Compound  Symmetry  System  Functional  Remark  Result
amorphous In-Zn mixed oxide with a molar In-to-Zn ratio of 1:1  -  Zn atom (neighbours O at 1.88, 1.90, 1.94 and 2.22 Å; H at 1.85 Å; nearest metal Zn at 2.88 Å; 1.85 Å from the defect) at interstitial H (charge 0; as H on metal; nearest metals Zn at 1.8 Å, Zn at 1.8 Å, In at 3.6 Å, In at 3.6 Å and Zn at 3.6 Å)  r2SCAN meta-GGA  a learned potential made the glass; the isotropic part lacks core polarization; this form is never the stable one in HSE06  isotropic part of the ⁶⁷Zn hyperfine interaction -44.5 MHz; ⁶⁷Zn hyperfine tensor eigenvalue closest to zero -28.3 MHz; intermediate-magnitude ⁶⁷Zn A-tensor principal component -49.4 MHz; largest-magnitude ⁶⁷Zn A-tensor principal component -55.7 MHz
Cu  Fm-3m  atomic selenium adsorbed on the (111) surface, stepped (557) face without reconstruction, close-packed A ledges with square microfacets, 12.4 Å terrace width, one Se adatom per 7.6 Å of ledge, occupying an fcc hollow midway between ledges and binding 3 terrace Cu atoms  DFT (PBEsol)  -  vertical distance above the unrelaxed terrace plane 1.76 Å; d<sub>min</sub>(Se-Cu) 2.33 Å
reaction MoCp(NO)* → Mo(NO)* + (Cp)* on Mo(321)  -  -  r2SCAN+rVV10//rev-vdW-DF2  this method puts whole depositions too far uphill; a ligand is bound by another atom than usual  reaction energy with each species adsorbed separately -0.27 eV
one Cr atom on free-standing monolayer 1H-MoSe2 with two Se vacancies, one in each face and as close as they can be  -  -  HSE06+rVV10 on r2SCAN+rVV10 geometries  the same calculation in r2SCAN+rVV10 missed its lab check  E<sub>b</sub> at the lowest-energy site, relative to the free atom (positive = bound) 2.66 eV; energy of the transition state for crossing the sheet, with the free atom as zero 0.33 eV; lowest-energy-site energy with respect to an adatom on the pristine monolayer -1.63 eV; transition-state energy of through-layer migration, adatom on the pristine layer as reference 1.36 eV
reaction Ir(cyclo[CCH2CH2CHCHCH2CH2CH])(Cp)* → Ir(Cp)* + cyclo[CCH2CH2CHCHCH2CH2CH]* on Ir(211)  -  -  optB88-vdW//rev-vdW-DF2  this method puts whole depositions too far uphill  reaction energy with each species adsorbed separately -0.66 eV
dissociative electron ionisation of an isolated InH<sub>2</sub>F molecule into InH<sub>2</sub>⁺, atomic fluorine and 2 outgoing electrons  -  -  r2SCAN-D4//ωB97X-D3(BJ)  not checked against measurements  thermodynamic threshold energy at 0 K 11.85 eV
β-N<sub>4</sub>Si<sub>3</sub>  P6<sub>3</sub>/m  Al<sub>Si</sub>–O<sub>i</sub> pair, charge 0, spin 1/2, about C1 symmetry, nucleus: Si with 4 N at 1.71 to 1.81 Å, 2.67 Å from the atom with the most spin  DD-PBE0 on HSE06 geometries  -  net unpaired spin inside the atomic Voronoi polyhedron 0.009 electrons
OZn  -  Se<sub>O</sub> center, charge 0, atom: O with 4 Zn at 1.98 to 1.99 Å, 5.2 Å from the defect  PBEsol ΔSCF on r2SCAN geometries  such values missed their lab check  O 1s BE shift vs. pristine crystal 0.02 eV
a-InGaZnO (In:Ga:Zn = 3:2:1)  -  Ga atom (neighbours O at 1.83, 1.84, 1.86 and 1.88 Å; nearest metal Zn at 2.88 Å), defect-free, melt-quenched sample 1  r2SCAN meta-GGA  not checked against measurements; a learned potential made the glass  ΔE<sub>B</sub>(Ga 1s, initial state) with respect to the pristine-film Ga average 0.05 eV
otherwise clean Ge(001)-2×1, with one B atom as the first atom's partner in its dimer  -  reaction H* + H* → H2(g) (recombinative desorption) at neighbouring atoms of two dimers in one row (Ge-H and Ge-H), 2.56 nm² cell  r2SCAN+rVV10  -  zero-point vibrational energy correction to the barrier height -0.11 eV; change in the reaction energy on including ZPE, with the products fully separated -0.13 eV
Ge dangling bond (backed by two Ge and one O) with added OH near the interface of Al2O3 on Ge(001)  -  0.8 Å beneath the top (001) surface of Ge in contact with Al<sub>2</sub>O<sub>3</sub>, interface 1  HSE06 hybrid DFT  one site in one model; shallow levels aren't counted; a lower structure may be missing; the passivant also bonds to other atoms  stable charge q for E<sub>V</sub> ≤ E<sub>F</sub> ≤ E<sub>C</sub> of Ge 0.00 e
Ba-doped polar orthorhombic Hf<sub>0.25</sub>Zr<sub>0.75</sub>O<sub>2</sub> (Pca2₁) with Ba on 6.25% of cation sites and charge-compensating vacancies on 3.12% of O sites  -  fully relaxed, single Zr<sub>23</sub>Hf<sub>7</sub>Ba<sub>2</sub>O<sub>62</sub> SQS  DFT-LDA  not checked against measurements  one third of the trace of the optical dielectric tensor 5.35
Ge(110) with a monolayer of H (one on each outermost Ge atom)  -  etch step (*Ge)(*GeH)GeF2 + HF(g) + H2O(g) → (*Ge)GeF3 + *GeH2 + H2O(g) (HF breaking the Ge-Ge chain bond, with H2O as the proton's relay; once the site has reacted with 1 HF), periodic slab with a lateral area of 1.36 nm²  HSE06-D3(BJ)//r2SCAN+rVV10  r2SCAN+rVV10 missed its lab check on barriers  E<sub>act</sub> (adsorbed reactants → TS) 1.82 eV; ΔE‡ measured from the separated reactants 0.94 eV; E<sub>a</sub>,rev (from adsorbed products) 0.99 eV
GaInO<sub>4</sub>Zn  R3m  Au<sub>Zn</sub> center, modeled as ordered, charge state q = +1  r2SCAN meta-GGA  -  distance between Au and its nearest O neighbour 2.02 Å; k<sub>stretch</sub>(Au–O) for the nearest O 12.4 eV/Å²; interatomic distance r between Au and its 2nd–4th closest O atoms 2.04 Å; Au–O stretching force constant for the 2nd to 4th nearest O atoms 10.6 eV/Å²; separation between gold and its 5th closest neighboring oxygen atom 2.52 Å; k<sub>stretch</sub>(Au–O) for the 5th nearest O 1.2 eV/Å²
iridium cluster containing 3 atoms on alpha-cristobalite SiO<sub>2</sub>(101), single silanol density 4.9 per nm²  -  -  r2SCAN+rVV10  this method missed its lab check; reactions weren't searched for, so a lower one may exist  energy of the surface-bond-breaking configuration relative to the lowest-energy intact configuration -0.43 eV
(01-12) face of α-AlF<sub>3</sub> after addition of one AlF<sub>3</sub> formula unit  -  reaction Al* + 3 F* + 2 HCOOH(g) → AlF(HCOO)2(g) + 2 HF(g) at the added Al atom (originally bonded to 5 F), lateral cell area of 1.92 nm²  ωB97M-V//r2SCAN+rVV10  r2SCAN+rVV10 missed its lab check on which materials etch  overall ΔE per removed atom 3.10 eV
Gd-doped polar orthorhombic ZrO<sub>2</sub> (Pca2₁) with Gd on 6.25% of cation sites and charge-compensating vacancies on 1.56% of O sites  -  in-plane lattice fixed to the polar phase's (001) plane at +1% biaxial strain, most stable orientation of this phase, one Zr<sub>30</sub>Gd<sub>2</sub>O<sub>63</sub> special quasirandom structure  DFT (PBEsol)  not checked against measurements  smallest pseudocubic lattice constant 5.051 Å; intermediate pseudocubic lattice parameter 5.128 Å; max(a<sub>pc</sub>, b<sub>pc</sub>, c<sub>pc</sub>) 5.315 Å
perovskite polymorph of LaLuO<sub>3</sub>  -  (001) layer biaxially strained by -1%, P21/m space group, pseudocubic a axis no longer than b  PBEsol on r2SCAN+rVV10 geometries  this method missed its lab check  high-frequency dielectric constant along a 4.72; optical dielectric constant along the b axis 4.52; c-axis electronic dielectric constant 4.74
the reaction CH3CHOH* → CH3CHO* + H* on Ru(0001)  -  -  r2SCAN+rVV10//rev-vdW-DF2  the same calculation in rev-vdW-DF2 missed its lab check  transition-state energy relative to the adsorbed reactant 0.80 eV
O<sub>4</sub>SiZr  I4<sub>1</sub>/amd  Au<sub>Si</sub> center  r2SCAN meta-GGA  -  Bader charge of the Au atom in charge state +1 1.52 e; Bader charge of the Au atom in charge state 0 1.34 e; Bader charge of the Au atom in charge state -1 1.16 e; Bader charge of the Au atom in charge state -2 0.86 e; Bader charge of the Au atom in charge state -3 0.45 e
unmodified α-Al<sub>2</sub>O<sub>3</sub>(0001) surface  -  reaction Al* + BF3(g) → [1 B in Al's place]* + AlF3(g) at a top Al atom (originally bonded to 3 O), lateral cell area of 1.37 nm²  RPBE//r2SCAN+rVV10  not checked against measurements  calculated reaction energy of the conversion reaction -0.88 eV
CuNiSb<sub>2</sub>  P-3m1  -  RPBE + Boltzmann transport  the same calculation in r2SCAN missed its lab check  ρ<sub>a</sub>(295 K), phonon-limited 9.23 uOhm cm; phonon-limited electrical resistivity along c at 295 K 16.8 uOhm cm; phonon-limited electrical resistivity at 295 K, averaged over directions 10.9 uOhm cm
TiBr<sub>4</sub> on clean Co(0001)  -  molecular adsorbate, areal density 1.19 nm⁻²  vdW-DF2  -  shortest adsorbate–surface Ti–Co distance 2.16 Å
gas-phase ligand exchange Ti(N(CH3)2)3Cp + AlH3 → TiH(N(CH3)2)2Cp + AlH2(N(CH3)2)  -  -  r2SCAN-D4//ωB97X-D3(BJ)  not checked against measurements; the saddle lies below the separated products; part of the path wasn't followed, so the barrier may be higher  enthalpy of activation at 298 K measured from the separated reactants along the singlet path -103.0 kJ/mol